Computed values

- filled skutterudite CaRu4P12: r2SCAN states at the Fermi level per eV per atom of its element (Ca 3d) 0.11, states at the Fermi level per eV per atom of its element (Ru 4d) 0.35, states at the Fermi level per eV per atom of its element (P 3p) 0.15
- Nb3AlB8 in P6/mmm: r2SCAN states at the Fermi level per eV per atom of its element (Nb 4d) 0.76, states at the Fermi level per eV per atom of its element (Al 3p) 0.031, states at the Fermi level per eV per atom of its element (B 2p) 0.095
- Zr3Cu2Au in P4mm: r2SCAN states at the Fermi level per eV per atom of its element (Zr 4d) 0.84, states at the Fermi level per eV per atom of its element (Cu 3d) 0.087, states at the Fermi level per eV per atom of its element (Au 5d) 0.059
- TiV2Ni in P4mm: r2SCAN states at the Fermi level per eV per atom of its element (Ti 3d) 0.82, states at the Fermi level per eV per atom of its element (V 3d) 1.07, states at the Fermi level per eV per atom of its element (Ni 3d) 0.69
- CaMnCuC in P4/nmm: r2SCAN states at the Fermi level per eV per atom of its element (Ca 3d) 0.28, states at the Fermi level per eV per atom of its element (Mn 3d) 0.57, states at the Fermi level per eV per atom of its element (Cu 3d) 0.045, states at the Fermi level per eV per atom of its element (C 2p) 0.16
- Cu6Ga2Al in C2/m: r2SCAN states at the Fermi level per eV per atom of its element (Cu 3d) 0.077, states at the Fermi level per eV per atom of its element (Ga 4s) 0.068, states at the Fermi level per eV per atom of its element (Ga 4p) 0.33, states at the Fermi level per eV per atom of its element (Al 3p) 0.23
- BaMn4Sb12 in Im-3: r2SCAN+rVV10 states at the Fermi level per eV per atom of its element (Ba 5d) 0.51, states at the Fermi level per eV per atom of its element (Mn 3d) 0.70, states at the Fermi level per eV per atom of its element (Sb 5s) 0.043, states at the Fermi level per eV per atom of its element (Sb 5p) 0.33
- Nb7Co6 in R-3m: r2SCAN states at the Fermi level per eV per atom of its element (Nb 4d) 0.89, states at the Fermi level per eV per atom of its element (Co 3d) 0.77
- Sc6CuAl5 in Cmmm: r2SCAN states at the Fermi level per eV per atom of its element (Sc 3d) 0.73, states at the Fermi level per eV per atom of its element (Cu 3d) 0.24, states at the Fermi level per eV per atom of its element (Al 3p) 0.18
- SrRuO3 in C2221: r2SCAN states at the Fermi level per eV per atom of its element (Sr 4d) 0.028, states at the Fermi level per eV per atom of its element (Ru 4d) 1.07, states at the Fermi level per eV per atom of its element (O 2p) 0.16
- Y6Ru2Ga in Immm: r2SCAN states at the Fermi level per eV per atom of its element (Y 4d) 0.85, states at the Fermi level per eV per atom of its element (Ru 4d) 0.60, states at the Fermi level per eV per atom of its element (Ga 4s) 0.037, states at the Fermi level per eV per atom of its element (Ga 4p) 0.41
- NiPd4Cu4 in I4/mmm: r2SCAN states at the Fermi level per eV per atom of its element (Ni 3d) 1.06, states at the Fermi level per eV per atom of its element (Pd 4d) 0.31, states at the Fermi level per eV per atom of its element (Cu 3d) 0.15
- Ca3Mg2Ga4 in C2/m: r2SCAN states at the Fermi level per eV per atom of its element (Ca 3d) 0.35, states at the Fermi level per eV per atom of its element (Ga 4s) 0.024, states at the Fermi level per eV per atom of its element (Ga 4p) 0.50
- Rb3PbCe2S6 in C2/m: r2SCAN+rVV10 states at the Fermi level per eV per atom of its element (Pb 6s) 0.00, states at the Fermi level per eV per atom of its element (Pb 6p) 0.005, states at the Fermi level per eV per atom of its element (Ce 5d) 0.003, states at the Fermi level per eV per atom of its element (Ce 4f) 5.37, states at the Fermi level per eV per atom of its element (S 3p) 0.004
- La4O in Pm-3m: r2SCAN+rVV10 states at the Fermi level per eV per atom of its element (La 5d) 1.09, states at the Fermi level per eV per atom of its element (La 4f) 0.13, states at the Fermi level per eV per atom of its element (O 2p) 0.054
- PdGe2 in Pnnm: r2SCAN states at the Fermi level per eV per atom of its element (Pd 4d) 0.17, states at the Fermi level per eV per atom of its element (Ge 4s) 0.044, states at the Fermi level per eV per atom of its element (Ge 4p) 0.36
- Zn5Ga7 in C2/m: r2SCAN states at the Fermi level per eV per atom of its element (Zn 3d) 0.012, states at the Fermi level per eV per atom of its element (Ga 4s) 0.090, states at the Fermi level per eV per atom of its element (Ga 4p) 0.32
- LaIn2Bi3 in Cmmm: r2SCAN+rVV10 states at the Fermi level per eV per atom of its element (La 5d) 0.48, states at the Fermi level per eV per atom of its element (La 4f) 0.11, states at the Fermi level per eV per atom of its element (In 5s) 0.065, states at the Fermi level per eV per atom of its element (In 5p) 0.17, states at the Fermi level per eV per atom of its element (Bi 6s) 0.027, states at the Fermi level per eV per atom of its element (Bi 6p) 0.35
- Nb2VIn in P4/mmm: r2SCAN states at the Fermi level per eV per atom of its element (Nb 4d) 0.62, states at the Fermi level per eV per atom of its element (V 3d) 0.60, states at the Fermi level per eV per atom of its element (In 5s) 0.008, states at the Fermi level per eV per atom of its element (In 5p) 0.15
- Y2Zn3Al in Cm: r2SCAN states at the Fermi level per eV per atom of its element (Y 4d) 0.88, states at the Fermi level per eV per atom of its element (Zn 3d) 0.012, states at the Fermi level per eV per atom of its element (Al 3p) 0.26
- Zr6CuSn2 in P-62m: r2SCAN states at the Fermi level per eV per atom of its element (Zr 4d) 1.06, states at the Fermi level per eV per atom of its element (Cu 3d) 0.18, states at the Fermi level per eV per atom of its element (Sn 5s) 0.008, states at the Fermi level per eV per atom of its element (Sn 5p) 0.20
- Ba2RhSn2 in C2/m: r2SCAN states at the Fermi level per eV per atom of its element (Ba 5d) 0.36, states at the Fermi level per eV per atom of its element (Rh 4d) 0.56, states at the Fermi level per eV per atom of its element (Sn 5s) 0.024, states at the Fermi level per eV per atom of its element (Sn 5p) 0.49
- SrCuBi in P6_3/mmc: r2SCAN+rVV10 states at the Fermi level per eV per atom of its element (Sr 4d) 0.022, states at the Fermi level per eV per atom of its element (Cu 3d) 0.002, states at the Fermi level per eV per atom of its element (Bi 6s) 0.001, states at the Fermi level per eV per atom of its element (Bi 6p) 0.005
- ScOsGe2 in Pbam: r2SCAN states at the Fermi level per eV per atom of its element (Sc 3d) 0.42, states at the Fermi level per eV per atom of its element (Os 5d) 0.59, states at the Fermi level per eV per atom of its element (Ge 4s) 0.020, states at the Fermi level per eV per atom of its element (Ge 4p) 0.16